Ag3LaSn2 in #12 was studied in r2SCAN+rVV10, where its net magnetic moment μ equals 0.00 Bohr magnetons per atom.

CuO6V2 in #2 was studied in r²SCAN, where its volume equals 12.3 A^3/atom.

Cd2CuGaTe4 in #31 was studied in HSE, where its calculated E_g equals 1.39 eV.

AgAlCd2S4 in #121 was studied in GGA-PBEsol, where its net magnetic moment μ equals 0.00 Bohr magnetons per atom.

Within derived from HSE06, and from the study of doping limits (r2SCAN, against HSE06's band edges), Al2MgN4Si in #31 is found to have an energy difference between the n-type and p-type doping limits of 2.73 eV.

Interstitial P in BNi3 in #62 was studied in r²SCAN, where its ΔM_tot of the cell on adding one P atom equals 0.00 μB.

Rb4AuI3 in Cmmm was studied in r2SCANh, where its formation enthalpy equals -1.38 eV atom⁻¹.

Within r²SCAN, AgBa6P2 in #162 (remark: the magnetic order is undecided) is found to have a net magnetic moment μ of 0.09 Bohr magnetons per atom.

The (010) face of Ag2P3 in #12 (another termination) was studied in r²SCAN (remark: may be polar), where its surface energy γ equals 0.87 J/m^2.

Mg2Mn2O9Ta2 in #165 was studied in r²SCAN, where its maximum on-site magnetic moment equals 4.03 μB and its E(lowest non-FM order) − E(FM) equals -62 meV per magnetic atom.

Within HSE, Bi16O40S7Zr in #1 is found to have a calculated minimum direct energy gap of 3.66 eV, a calculated band gap with SOC of 3.06 eV, a ρ of 7.08 g/cm³ and an energy relative to the most stable decomposition products of 107 meV atom⁻¹.

Within r2SCAN+rVV10, Ca3EuO4 in #123 is found to have a ρ of 4.88 g/cm³, an energy relative to the most stable decomposition products of 32 meV atom⁻¹, a crystal binding energy relative to isolated atoms of 5.76 eV atom⁻¹ and a density of states at the Fermi energy of 0.10 per eV per atom.